Computed values

At the mBEEF level, a neutral P-on-Sb antisite in In4P2AsSb (P-4m2) (32-atom cell, from the pure elements) (remark: doubtful: it includes the strain energy of another functional's geometry) shows a defect formation enthalpy ΔH_f of -0.4 eV. At the r²SCAN+D3(BJ) level, neutral interstitial H in monoclinic HfSn3O8 (P2) (24-atom cell, from the pure elements) shows a defect formation enthalpy ΔH_f of 1.6 eV. According to DFT (PBEsol), a neutral Si vacancy in triclinic Pd8Si2S (P-1) (33-atom cell, from the pure elements) (remark: doubtful: it relaxed to a cell whose proportions differ from the given one's by over 8%) has a defect formation enthalpy ΔH_f of 3.1 eV. At the r²SCAN+SOC level, a neutral Y-on-Pt antisite in Y2Pt2Bi (P4/mbm) (30-atom cell, from the pure elements) (remark: doubtful: it includes the strain energy of another functional's geometry) shows a defect formation enthalpy ΔH_f of 2.5 eV. According to hybrid DFT (HSE06), a neutral Ta vacancy (8-fold site) in monoclinic MgTiTa2O8 (C2) (48-atom cell, from the pure elements) (remark: doubtful: two programs disagree under PBEsol) has a defect formation enthalpy ΔH_f of 18.0 eV. According to OFR2, neutral interstitial H in monoclinic RuCu4Al5 (Cm) (30-atom cell, from the pure elements) (remark: doubtful: it includes the strain energy of another functional's geometry) has a defect formation enthalpy ΔH_f of 0.1 eV. According to hybrid DFT (HSE06), neutral antisite S on the B sublattice in orthorhombic CuBSSe (I212121) (32-atom cell, from the pure elements) (remark: doubtful: it includes the strain energy of another functional's geometry) has a defect formation enthalpy ΔH_f of 4.1 eV. At the DFT (PBEsol) level, a neutral Te vacancy (site 1 of 4) in a sheet of ordered Sb2S0.5Se0.5Te2 (20-atom cell, from the pure elements) shows a defect formation enthalpy ΔH_f of 1.7 eV. At the PBEsol+D3 level, a neutral Ga vacancy (site 2 of 3) in monoclinic InGa3Al2Sb6 (C2) (36-atom cell, from the pure elements) (remark: doubtful: it includes the strain energy of another functional's geometry) shows a defect formation enthalpy ΔH_f of 2.4 eV. According to DFT (PBEsol), neutral antisite Mo on the Nb sublattice (site 2 of 4) in tetragonal Nb7Mo (P4/mmm) (32-atom cell, Nb-rich) has a defect formation enthalpy ΔH_f of 0.1 eV. According to DFT (r2SCAN), neutral antisite B on the C sublattice (site 1 of 3) in orthorhombic BeB2C2 (Pmmn) (40-atom cell, from the pure elements) has a defect formation enthalpy ΔH_f of 2.6 eV. According to r²SCAN+SOC, a neutral N vacancy in trigonal Sc4Ga2CN (P-3m1) (32-atom cell, from the pure elements) (remark: doubtful: it includes the strain energy of another functional's geometry) has a defect formation enthalpy ΔH_f of 4.8 eV.